non-crystalline Ga-Zn oxide of metal composition Ga:Zn = 1:1, O atom (bonded to 2 Ga and 1 Zn; 3.44 Å from the defect) at interstitial H (charge -1; as H on metal; nearest metals Zn at 1.6 Å, Ga at 2.2 Å, Ga at 2.4 Å, Ga at 2.9 Å and Ga at 3.0 Å) by DFT (r2SCAN) (remark: such values missed their lab check; a learned potential made the glass; usually not the lowest form at this charge) -> ¹⁷O quadrupole coupling constant (C_Q) 4.79 MHz, quadrupolar asymmetry 0.55
the reaction Ru(acac)* + O* → Ru(CH3C(O)CHC(CH2)O)* + OH* on Ru(0001), acac: acetylacetonate by harmonic transition-state theory on rev-vdW-DF2 (remark: this method missed its lab check on barriers) -> log10 of the site-normalized forward rate constant in s⁻¹ at unit coverages, 200 °C -0.7, log10 of the site-normalized forward rate constant in s⁻¹ at unit coverages, 300 °C 1.6, log10 of the site-normalized forward rate constant in s⁻¹ at unit coverages, 400 °C 3.1, log10 of the reverse reaction rate per site in s⁻¹ at unit coverages and 300 °C 2.0
cubic SrTiO3 (space group Pm-3m), B on Sr's site by DD-RSH-CAM (remark: this method missed its lab check) -> (1+/0) CTL above the VBM 3.81 eV, (1+/0) CTL below the CBM 0.45 eV
Pca2₁ Hf₀.₅Zr₀.₅O₂ with 3.12% Sr on cation sites, compensated by vacancies on 1.56% of O sites, (001) film, in-plane biaxial strain -2%, a single quasi-random Zr₁₆Hf₁₅SrO₆₃ configuration by HSE06 on r2SCAN+rVV10 geometries (remark: not checked against measurements) -> calculated VBM–CBM gap (counting any defect levels) 5.3 eV